optB86b-vdW on r2SCAN geometries gives vacancy-mediated migration of Sn in RuAl (Pm$\bar{3}$m, no. 221) (substitutional on the Ru site, paired with V_Ru) (remark: not checked against measurements; may not be converged with the cell's size) a vacancy–solute binding energy, positive for attraction of 0.22 eV.

RPBE//rev-vdW-DF2 predicts that the reaction Mo(CO)2* → Mo(CO)* + CO* on Si-terminated Mo3Si(110) (remark: no saddle, as the path falls straight to the products) has an activation energy along the proposed path, from the adsorbed reactant of 0.58 eV.

rev-vdW-DF2 gives Co(0001) (FM state) with Zn on one Co site 4.0 Å deep (remark: this method missed its lab check on pure metals) a reaction energy for substituting Zn for Co, consuming solid Zn and forming ferromagnetic solid Co of 0.15 eV.

r2SCAN-D4//ωB97X-D3(BJ) predicts that the gas-phase ion-pair formation e⁻ + Hf(tBu)Cl3 → Hf(tBu)Cl2⁺ (rearranged) + Cl⁻ + e⁻ (remark: not checked against measurements) has a thermodynamic threshold energy at 0 K of 8.32 eV.

HSE gives indium- and yttrium-codoped wurtzite AlN, with 8.33% and 8.33% of cation sites occupied, respectively (zero stress, single Al$_{40}$In$_{4}$Y$_{4}$N$_{48}$ SQS, monodomain state) (remark: not checked against measurements) an e33 piezoelectric coefficient of 1.56 C/m², an e31 piezoelectric coefficient of -0.63 C/m², an e15 piezoelectric coefficient of -0.37 C/m² and a piezoelectric modulus e$_{31}$,f of a laterally clamped film of -1.17 C/m².

ωB97M-V//r2SCAN+rVV10 gives an inhibitor layer of isopropanol (bound by iPrOH → C3H7O* + H*, opening a bond of the surface) on a-Si$_{3}$N$_{4}$ slab terminated by NH$_{2}$ (4.3 nm⁻²) and NH (4.3 nm⁻²) (supercell area of 1.16 nm²) (remark: r2SCAN+rVV10 missed its lab check on layers' densities and losses; one more molecule would fit; one patch of a glass that a learned potential made; sensitive to the site; the slab has a lower form; this layer may not form) a saturation coverage, until sites run out or further molecules gain over 0.8 eV less than the first of 1.7 molecules per nm².

ωB97M-V//ωB97X-D3(BJ) gives the gas-phase silylation MoH2Cp2 + SiH4 → MoH(SiH3)Cp2 + H2 (remark: not checked against measurements) a H(TS) − H(separated reactants) at 298 K on the singlet (S = 0) surface of 204.8 kJ mol⁻¹.

r2SCAN+rVV10 gives a Cl atom (in ClH2Si; bonded to Si) of reacted SiH2Cl2 (split into ClH2Si (on O) and Cl (on Mo)) on Mo(110)-(2×1) with 0.5 ML of O in threefold hollow sites (adsorbed at an areal density of 0.89/nm²) (remark: other products may be lower) a chlorine–silicon bond length of 2.05 angstrom and a perpendicular height above the outermost heavy atom of the adsorbate-free substrate of 2.2 angstrom.

B2GP-PLYP-D3(BJ)//ωB97X-D3(BJ) predicts that the gas-phase dissociation IrCl(PF3) → Ir(PF3) + Cl (remark: not checked against measurements) has a BDE(0 K) of 3.21 eV.

r²SCAN predicts that v$_\text{Hf}$ in o-HfO$_{2}$ (Pca2$_{1}$, no. 29) (N↑ − N↓ equivalent to 0 μB at q = 0 and 1 μB at q = -1) (remark: the same atoms are lower as another defect; a lower electronic state was found; such values missed their lab check) has a Franck–Condon relaxation energy in charge state 0 after a vertical transition from charge state -1 of 1.37 eV and a Franck–Condon relaxation energy in charge state -1 after a vertical transition from charge state 0 of 3.83 eV.

PBEsol ΔSCF on r2SCAN+rVV10 geometries predicts that an In atom (bonded to 3 C, and to N of the surface) of intact adsorbed InMe3 on Si(100)-(2×1) slab with one NH$_{2}$ at the same end of every dimer in a row and one H at the opposite end (adsorbed at an areal density of 0.85/nm²) (remark: its lab check passed, but had no case like this; its calibration, in a metal, may not carry over) has an In 3d5/2 binding energy (referenced to the vacuum level of the adsorbate-free surface, calibrated to one measured line) of 447.79 eV.

transition-state theory with Eckart tunneling on PW6B95-D3(BJ)//ωB97X-D3(BJ) gives the gas-phase reaction SiCl3(CH2CH2CH3) + Si(NH2)(OSiH3)3 → Si(OSiH3)3(NHSiCl2(CH2CH2CH3)) + HCl (second reactant: a molecular model of an amino group on oxide; surface modeled: silicon oxynitride) (remark: not checked against measurements) a decadic logarithm of the reaction rate constant in cm³ per molecule per second at 100 °C in the high-pressure limit of -24.1, a decadic logarithm of the reaction rate constant in cm³ per molecule per second at 200 °C in the high-pressure limit of -22.9, a decadic logarithm of the reaction rate constant in cm³ per molecule per second at 300 °C in the high-pressure limit of -22.1 and a decadic logarithm of the reaction rate constant in cm³ per molecule per second at 400 °C in the high-pressure limit of -21.5.

r²SCAN gives interstitial Ru in wurtzite GaN (P63mc) (net spin 1 μB at charge +1 and 0 μB at charge 0, in a metastable form at charge 0) (remark: one charge is never the lowest (negative U); one charge would lose its carrier to a band; such energies were too low in their lab check) an E$_{abs}$ for electron photoemission to the conduction band from q = 0 (vertical) of 0.97 eV and a vertical emission energy for radiative hole capture at charge state 0 of 1.40 eV.

r2SCAN+rVV10 + transition-state theory with a kT/h prefactor gives a regular Al-O bond near the interface of Al2O3 on Al0.25Ga0.75N(0001) (1.6 Å into the amorphous Al2O3 from interface 1, the Ga face, (0001), of Al0.25Ga0.75N against Al2O3, total charge 0, reaction: Al-O + H2 → Al-H + H-O) (remark: one path at one site in one model; not checked against measurements) a log10(k$_{f}$/s⁻¹) with zero-point energy correction at 125 °C of 8.3 and a log10(k$_{f}$/s⁻¹) with zero-point energy correction at 400 °C of 10.4.

harmonic transition-state theory on rev-vdW-DF2 gives the reaction COOH* → CO2* + H* on Si-terminated C54-TiSi2(111) (remark: this method missed its lab check on barriers) a decadic logarithm of the forward rate coefficient in s⁻¹ at 200 °C of 6.3, a decadic logarithm of the forward rate coefficient in s⁻¹ at 300 °C of 7.5, a decadic logarithm of the forward rate coefficient in s⁻¹ at 400 °C of 8.4 and a 300 °C reverse rate constant per site at unit coverages, log10(k/s⁻¹) of 2.4.

HSE06+rVV10 on r2SCAN+rVV10 geometries gives lone rhenium atom on a free-standing one-layer 1H-WS$_{2}$ membrane with one vacant S column (two S atoms missing) (remark: the same calculation in r2SCAN+rVV10 missed its lab check) a lowest-energy-site energy with respect to an adatom on the pristine monolayer of -3.44 eV and a transition-state energy for passing through the sheet, relative to an adatom on the pristine sheet of -0.42 eV.

ωB97M-V//ωB97X-D3(BJ) gives dissociative electron capture by gaseous IrS$_{2}$ to give IrS + S⁻ (remark: not checked against measurements; unsure, as CCSD(T) disagrees; spin-contaminated) a thermodynamic threshold energy at 0 K of 1.71 eV.

RPBE gives N solute at the (21$\bar{3}$1) twin boundary in hexagonal close-packed Ru (1 solute atom per 0.93 nm²) (remark: the same calculation in r2SCAN missed its lab check) a min E$_{seg}$ vs. interstitial solute in bulk Ru (E$_{seg}$ < 0: segregation favored) of -1.59 eV.

r²SCAN predicts that lithium- and silicon-codoped wurtzite GaN, with 4.17% and 8.33% of cation sites occupied, respectively (zero stress, single Ga$_{42}$Si$_{4}$Li$_{2}$N$_{48}$ SQS, monodomain state) (remark: not checked against measurements) has an e33 piezoelectric coefficient of 0.74 C/m², an e31 piezoelectric coefficient of -0.39 C/m², an e15 piezoelectric coefficient of -0.27 C/m² and a piezoelectric modulus e$_{31}$,f of a laterally clamped film of -0.56 C/m².

r2SCAN with spin–orbit coupling + Boltzmann transport with a constant mean free path gives HfAuGa (P$\bar{6}$m2, no. 187) (r2SCAN lattice parameters and atomic positions) (remark: the same calculation in r2SCAN missed its lab check; the mean Hall coefficient's sign depends on the scattering that is assumed) an initial slope dρ_H/dB of the ordinary Hall resistivity for B ∥ a at 295 K (negative if electron-like) of -19.0 ×10⁻¹⁰ m³/C, an ordinary Hall coefficient R$_{0}$ in the low-field limit (T = 295 K, H ∥ c, negative for electrons) of 23.0 ×10⁻¹⁰ m³/C and a direction-averaged ordinary low-field Hall coefficient R$_{H}$ at 295 K (negative for electrons) of -4.99 ×10⁻¹⁰ m³/C.

PBEsol + Landauer transport predicts that the bcc Mo(110) / one sheet of graphene / hcp Ru(0001) junction (bottom-up order, 17:24:18 commensurate surface cells, strain magnitude ≤ 2.6%, twist of 5° then 29° between successive close-packed rows, sheet zigzag rows taken as its close-packed rows) (remark: the same calculation in r2SCAN missed its lab check on sharp joins of pure metals; an idealized interface; a layer is distorted or partly rebuilt) has an AR of 2.70 fΩ m², a mean electron reflectance for upward incidence from the lower Mo of 75.6 %, an electron reflection coefficient R (mean), top Ru side incidence of 82.4 % and an area-normalized Landauer conductance of 0.2925 ×10¹⁵ S/m².

r²SCAN predicts that the C$_\text{Al}$–Si$_\text{Al}$ pair in alpha-Al$_{2}$O$_{3}$ (R$\bar{3}$c, no. 167) (charge +2, C3 symmetry, atom: the defect's Si, with 6 O as neighbours) has a maximum eigenvalue of the atom's 3×3 on-site Hessian block (all other atoms frozen) of 28.9 eV/Å², a self-force constant along the middle principal axis with the rest of the lattice frozen of 28.9 eV/Å² and an on-site force constant along the softest direction (all other atoms fixed) of 23.4 eV/Å².

LDA predicts that perovskite SrTiO$_{3}$:Ba (1 Ba_Sr per 4 f.u.) ((110)-oriented film under +2% biaxial strain, space group Pm, pseudocubic axes with a ≤ b) (remark: not checked against measurements; for one orientation of the dopants) has a lattice parameter along the a axis of 3.896 angstrom, a unit-cell edge length b of 3.896 angstrom, a c-axis length of 3.957 angstrom, a volume per f.u. of 60.03 Å^3, an average cation–anion–cation bond angle between linked octahedra of 173.7 ° and a greatest deviation of any interaxial angle from 90° of 1.8 °.

r2SCAN+rVV10 predicts that K single atom on defective free-standing 1H-MoS$_{2}$ monolayer with a seven-atom vacancy (1 Mo + its 6 S neighbours) (remark: not checked against measurements; the empty opening is metastable) has a ΔE‡ for passage through the sheet, relative to the landing site of 1.62 eV.